First-principles data

Formula; Space group; System; Method; Remark; Result
ordered Hf0.5Zr0.5O2; Pc; pair made of H at an interstitial site and a Sc atom occupying a Hf lattice site, ordered alloy, lowest-energy configuration for each charge state; DFT-r2SCAN; not checked against measurements; "defect relaxation volume in charge state +1 at E_F = E_VBM 2.0 Å^3; charge-state +1 relaxation volume, Fermi level pinned to the conduction band edge 4.1 Å^3"
beta-Ga2O3; -; pair made of a Mg atom occupying a Ga lattice site and a Hf atom occupying a Ga lattice site, lowest-energy configuration for each charge state; DFT-r2SCAN; not checked against measurements; "relaxation volume of the defect with charge 0 10.4 Å^3; biaxial strain coefficient of the formation energy, (001) plane, tensile strain positive, charge state q = 0 -162 meV/%; strain coefficient of the formation energy for uniaxial stress along [100], tension positive, charge state q = 0 -39 meV/%"
CdSe; P63mc; substitutional Zn solute on the Cd site at the (0001) deformation fault (I2), net charge 0 e; r2SCAN (VASP); -; relaxation volume Ω_rel in the bulk-like region distant from the fault -13.9 Å^3
ZrN; Fm-3m; O migration by the interstitial mechanism, at the highest saddle for diffusion in three dimensions, O next to 4 Zr and 2 N, host N displaced off the lattice sites; DFT-r2SCAN; rough, from a coarse k-mesh; Ω_rel 14.5 Å^3
α-quartz SiO2; -; pair made of a Hf atom occupying a Si lattice site and a B atom occupying a Si lattice site, lowest-energy configuration for each charge state; DFT-r2SCAN; not checked against measurements; "defect relaxation volume in charge state -1 at E_F = E_VBM 8.8 Å^3; charge-state -1 relaxation volume, Fermi level pinned to the conduction band edge -6.1 Å^3; formation energy shift per percent of tensile biaxial (001) strain, q = -1, at E_F = E_V -50 meV/%; dE_f/dε for uniaxial stress ∥ [100] (ε > 0 in tension, q = -1, E_F = E_VBM, min. over orientations) -63 meV/%; max ∂E_form/∂ε for [100] uniaxial stress, tension positive, maximum taken over orientations, charge state q = -1, ε_F = VBM 41 meV/%"
cubic BAs; F-43m; Si on B's site next to a vacancy of B, in its lowest form at each charge; DD-r2SCAN; not checked against measurements; "defect relaxation volume in charge state -2 at E_F = E_VBM 11.4 Å^3; charge-state -2 relaxation volume, Fermi level pinned to the conduction band edge 13.5 Å^3; biaxial strain coefficient of the defect formation energy ((001) plane, tensile positive), lowest value over all orientations, charge state -2, Fermi energy at the valence-band edge -162 meV/%; (dE_f/dε_∥)_max over orientations, (001) biaxial strain, tension positive, q = -2, E_F = E_VBM -152 meV/%; dE_f/dε for uniaxial stress ∥ [110] (ε > 0 in tension, q = -2, E_F = E_VBM, min. over orientations) -87 meV/%; max ∂E_form/∂ε for [110] uniaxial stress, tension positive, maximum taken over orientations, charge state q = -2, ε_F = VBM -65 meV/%"
GaN; -; pair made of a Ca atom occupying a Ga lattice site and a B atom occupying a Ga lattice site, lowest-energy configuration for each charge state; DD-r2SCAN; not checked against measurements; "relaxation volume of the defect with charge 0 5.2 Å^3; biaxial strain coefficient of the formation energy, (001) plane, tensile strain positive, charge state q = 0 -172 meV/%; minimum ∂E_form/∂ε over orientations, uniaxial tension along [100] with lateral relaxation, charge state 0 -104 meV/%; maximum ∂E_form/∂ε over orientations, uniaxial tension along [100] with lateral relaxation, charge state 0 33 meV/%"
baddeleyite (ZrO2); -; pair made of a N atom occupying an O lattice site and a Ga atom occupying a Zr lattice site, lowest-energy configuration for each charge state; DD-r2SCAN; not checked against measurements; "defect relaxation volume in charge state +2 at E_F = E_VBM 1.2 Å^3; charge-state +2 relaxation volume, Fermi level pinned to the conduction band edge 1.8 Å^3; formation energy shift per percent of tensile biaxial (001) strain, q = +2, at E_F = E_V -75 meV/%; formation energy strain slope, uniaxial tension ∥ [100], q = +2, E_F − E_VBM = 0 -37 meV/%"